Simulation summary

formula & case & theory & remark & result \\
\hline
thermal ALD of Mo on Mo(110) from MoO2Br2, then (CH3)2NNH2 & doses: 10 Pa for 2 s then 100 Pa for 10 s, with 5 s purges & a mean-field microkinetic model on r2SCAN+rVV10//rev-vdW-DF2 (worse than guessing on published processes) & this model missed its lab check; saturation is unsure, as dense layers rebuild the surface; no growth of Mo, with solid MoO2 favoured; that may be false, as this functional puts deposition too far uphill & net Mo growth per cycle (400 °C) 0.00 atoms/nm² \\
thermal-mode ALD of MoSi$_2$, step 1 MoF$_5$, step 2 Si$_2$H$_6$, on the Si-terminated tetragonal MoSi$_2$(112) growth surface & doses: 10 Pa for 2 s then 100 Pa for 10 s, with 5 s purges & a mean-field microkinetic model on rev-vdW-DF2 (worse than guessing on published processes) & this model missed its lab check; growth from the precursor alone may be false; saturation is unsure, as dense layers rebuild the surface; by-products leave only because the model's crowding weakens their binding; unlimited, CVD-like growth from an endless supply of gas; the amount may depend on the film's assumed reach & net Mo growth per cycle (400 °C) 70 atoms/nm²; net Si growth per cycle (400 °C) 140 atoms/nm² \\
MoCl$_5$/SiH$_2$I$_2$ thermal ALD of Mo$_3$Si (MoCl$_5$ dosed first) on Si-terminated Mo$_3$Si(110) & doses: 10 Pa for 2 s then 100 Pa for 10 s, with 5 s purges & a mean-field microkinetic model on rev-vdW-DF2 (worse than guessing on published processes) & this model missed its lab check; some by-products' volatility is assumed; no growth of Mo3Si; that may be false, as this functional puts deposition too far uphill; the amount may depend on the film's assumed reach & net Mo growth per cycle (100 °C) 0.00 atoms/nm²; net Si growth per cycle (100 °C) 0.00 atoms/nm²; net Mo growth per cycle (200 °C) 0.070 atoms/nm²; net Si growth per cycle (200 °C) 0.14 atoms/nm² \\